Calculated properties

compound & symmetry & method & magnetic moment [μB per atom] \\
\hline
HgI₆In₂U & #1 & r2SCAN+U & 0.00 \\
As₄Co₆Zr & #187 & r²SCAN & 0.00 \\